Calculated properties

crystal & case & functional & remark & atoms-in-molecules (AIM) charge of the reacting O atom at the transition state [e] & atoms-in-molecules (AIM) charge of the reacting H atom at the transition state [e] & atoms-in-molecules (AIM) charge of the reacting Si atom at the transition state [e] & atoms-in-molecules (AIM) charge of the reacting Cl atom at the transition state [e] \\
\hline
amorphous SiO$_{2}$ with 4.1 OH/nm² & reaction O-H* + SiHCl3 → O-SiHCl2* + HCl, slab cell with a surface area of 1.45 nm² & r²SCAN+rVV10 & one patch of a glass that a learned potential made; the reference surface relaxed to a lower form; the slab has a lower form & -1.58 & 0.69 & 3.01 & -0.74 \\